r2SCAN+rVV10 gives triclinic CuSe6Br2 (P-1) a formation enthalpy of -0.13 eV atom⁻¹.
r2SCAN gives orthorhombic Ho3FeB7 (Cmcm) a formation enthalpy of -0.65 eV atom⁻¹.
r2SCAN predicts that tetragonal Sc2MoFe5B2 (P4/mbm) has a formation enthalpy of -0.13 eV atom⁻¹.
r2SCAN predicts that NaPd(SO4)2 (C2/m) has a formation enthalpy of -1.34 eV atom⁻¹.
r2SCAN predicts that tetragonal Zr5Au4Al (P4/mmm) has a formation enthalpy of -0.52 eV atom⁻¹.
r2SCAN gives Sc4AsP2 (Cmcm) a formation enthalpy of -1.44 eV atom⁻¹.
r2SCAN predicts that AgAl2 (P-3m1) has a formation enthalpy of -0.03 eV atom⁻¹.
r2SCAN+U predicts that monoclinic ordered PuI0.5Cl1.5 (C2/m) has a formation enthalpy of -2.05 eV atom⁻¹.